Computed values

triclinic C8H6N2O2S4 (space group P-1, triclinic) (at a pressure of 0.5 GPa) was studied in HSE06+D3, where its calculated energy gap equals 1.90 eV.
rhombohedral RbSbSeTe (space group R3m, rhombohedral) (in the KSbSeTe lattice) was studied in B3PW91, where its calculated energy gap equals 1.69 eV.
Within DFT (PBEsol), tetragonal AgSr2LiO4 (space group P4/mmm, tetragonal) is found to have a calculated energy gap of 0.78 eV.
Within vdW-DF-C09, monoclinic Nb2Ca2O7 (space group C2/m, monoclinic) is found to have a calculated energy gap of 4.01 eV. Experimentally, Nb2Ca2O7 (phase not stated) has a band gap of 4.3 eV (powder).
Within HSE06+D3, triclinic C7H3ClN2O2 (space group P-1, triclinic) is found to have a calculated energy gap of 3.88 eV.
tetragonal Ni12PtFe3 (space group P4/mmm, tetragonal) was studied in hybrid DFT (HSE06), where its calculated energy gap equals 0.00 eV.
Within DFT (PBEsol), 9R-BaGeO3 (space group R-3m, rhombohedral) is found to have a calculated energy gap of 2.01 eV.
Ba2PtCuSb2 (space group P-6m2) (+3% biaxial strain in the (0001) plane) was studied in MN12-SX, where its calculated energy gap equals 0.00 eV.
trigonal AgScSe2 (space group P-3m1, trigonal) ((10-10)-plane biaxial strain: +0.75%) was studied in WC, where its calculated energy gap equals 0.57 eV.
Within hybrid DFT (HSE06), orthorhombic La2O3 (space group Pnma, orthorhombic) is found to have a calculated energy gap of 3.86 eV. In the lab, La2O3 (P-3m1) shows a band gap of 5.4 eV.
Within LAK, orthorhombic PbHg3S2Se2 (space group Cmm2, orthorhombic) (remark: doubtful: it relaxed to a cell whose proportions differ from the given one's by over 8%) is found to have a calculated energy gap of 0.77 eV.
Ta5Cr3 (space group P4/mmm) was studied in HISS, where its calculated energy gap equals 0.00 eV.
hexagonal InScS2 (space group P63/mmc, hexagonal) ((10-10)-plane biaxial strain: +0.5%) was studied in r2SCAN+rVV10+SOC, where its calculated energy gap equals 0.61 eV.
Mn7Ru (space group I4/mmm) was studied in MS-B86bl, where its calculated energy gap equals 0.00 eV.
Within RS-DDH+SOC, orthorhombic Sr2BaO3 (space group Immm, orthorhombic) (ordered, space group Imm2) is found to have a calculated energy gap of 4.79 eV.
Within DFT (PBEsol), orthorhombic SnSi2O6 (space group C222, orthorhombic) is found to have a calculated energy gap of 3.28 eV.
Within RS-DDH, cubic SnCs2F6 (space group Fm-3m, cubic) is found to have a calculated energy gap of 11.22 eV.
monoclinic C6H5ClN2O2 (space group Pc, monoclinic) was studied in revPBE0, where its calculated energy gap equals 3.00 eV.
Within DFT (PBEsol), tetragonal Ir4FeSr2Ge3 (space group P-4m2, tetragonal) (uniaxially strained by +1.5% along [110]) is found to have a calculated energy gap of 0.00 eV.
monoclinic MnTiO4 (space group P21/c, monoclinic) was studied in TPSS, where its calculated energy gap equals 0.80 eV.
Within HSE06@PBE, monoclinic ordered In0.25Al0.75As0.5P0.5 (space group Pm, monoclinic) (in the GaAl3As2P2 lattice) is found to have a calculated energy gap of 2.06 eV.
Within r2SCAN+D3(BJ), hexagonal AsCl5 (space group P63/mmc, hexagonal) (in the SbCl5 lattice) is found to have a calculated energy gap of 1.60 eV.
orthorhombic ordered Cs0.5Rb1.5PbSb2 (space group Amm2, orthorhombic) (in the CsRb3Pt2Sb4 lattice) was studied in DFT (r2SCAN), where its calculated energy gap equals 0.00 eV.
monoclinic V3CrP4 (space group Pm, monoclinic) ((001)-plane biaxial strain: +1%) was studied in HSEsol, where its calculated energy gap equals 0.00 eV.
Ni3Au (space group I4/mmm) (on the lattice of Ni3Cu) was studied in HSE12s, where its calculated energy gap equals 0.00 eV.
rhombohedral ordered Ga0.6Al0.4P0.6As0.4 (space group R3m, rhombohedral) (in the In3Al2P3As2 lattice) was studied in hybrid DFT (HSE06), where its calculated energy gap equals 1.23 eV.
Within HSE06+D3(BJ), monoclinic S (space group P21/c, monoclinic) ((010)-plane biaxial strain: -1%) is found to have a calculated energy gap of 3.30 eV. When unstrained S (Fddd) is measured, the band gap is 2.65 eV (298 K).
Within hybrid DFT (HSE06), tetragonal Al2Sr2O5 (space group P4/mmm, tetragonal) is found to have a calculated energy gap of 3.23 eV.
cubic TiBaO3 (at a pressure of 12 GPa) was studied in B3LYP, where its calculated energy gap equals 3.70 eV. Experimentally, TiBaO3 (Pm-3m) at ambient pressure has a band gap of 3.41 eV (thermal gap from high-temperature equilibrium conductivity (above 600 C), conductivity minimum vs PO2).
Na2La2SbCl5 (space group I4/mmm) (at 0.5 GPa) was studied in HSE06+D3(BJ), where its calculated energy gap equals 0.39 eV.
tetragonal CaGeAs2 (space group I-42d, tetragonal) was studied in hybrid DFT (HSE06), where its calculated energy gap equals 0.85 eV.
Sr2Ag2PtO2Se2 (space group I4/mmm) was studied in SOGGA11, where its calculated energy gap equals 0.00 eV.